{"formula": "amorphous Si3N4 with 4.3×10¹⁴ cm⁻² NH2 and 4.3×10¹⁴ cm⁻² NH", "case": "(cyclopentadienyl)tris(dimethylamido)hafnium adsorbed on a full inhibitor layer of butylamine (bound by BuNH2 → C4H11N*; 1.7 per nm²), less one molecule per cell,, 1.16 nm² cell", "xc": "transition-state theory on rev-vdW-DF2//r2SCAN+rVV10", "remark": "not checked against measurements; one patch of a glass that a learned potential made; the slab has a lower form; with estimated vibrations", "Arrhenius desorption activation energy of the intact molecule at 250 °C [eV]": 0.94, "lg(k_des/s⁻¹), molecular desorption, T = 150 °C": 7.8, "lg(k_des/s⁻¹), molecular desorption, T = 250 °C": 10.0, "lg(k_des/s⁻¹), molecular desorption, T = 350 °C": 11.5}
{"formula": "bare Ru(0001)", "case": "RuO4 adsorbed on a full inhibitor layer of (dimethylamino)trimethylsilane (bound by SiMe3(NMe2) → SiC5H14N* + ½ H2; 1.9 per nm²), less one molecule per cell,, 1.57 nm² cell", "xc": "transition-state theory on optB88-vdW//r2SCAN+rVV10", "remark": "not checked against measurements; with estimated vibrations", "Arrhenius desorption activation energy of the intact molecule at 250 °C [eV]": 3.94, "lg(k_des/s⁻¹), molecular desorption, T = 150 °C": -29.2, "lg(k_des/s⁻¹), molecular desorption, T = 250 °C": -20.2, "lg(k_des/s⁻¹), molecular desorption, T = 350 °C": -14.1}
{"formula": "clean TiN(100)", "case": "hexamethyldisilazane adsorbed, 1.16 nm² cell", "xc": "transition-state theory on optB88-vdW//r2SCAN+rVV10", "remark": "not checked against measurements", "Arrhenius desorption activation energy of the intact molecule at 250 °C [eV]": 0.90, "lg(k_des/s⁻¹), molecular desorption, T = 150 °C": 7.9, "lg(k_des/s⁻¹), molecular desorption, T = 250 °C": 10.0, "lg(k_des/s⁻¹), molecular desorption, T = 350 °C": 11.4, "lg(k_des/s⁻¹), molecular desorption, T = 450 °C": 12.3}
{"formula": "clean Cu(111)", "case": "pinacolborane adsorbed, 0.88 nm² cell", "xc": "transition-state theory on optB88-vdW//r2SCAN+rVV10", "remark": "not checked against measurements", "Arrhenius desorption activation energy of the intact molecule at 250 °C [eV]": 0.53, "lg(k_des/s⁻¹), molecular desorption, T = 150 °C": 10.2, "lg(k_des/s⁻¹), molecular desorption, T = 250 °C": 11.4, "lg(k_des/s⁻¹), molecular desorption, T = 350 °C": 12.2, "lg(k_des/s⁻¹), molecular desorption, T = 450 °C": 12.8}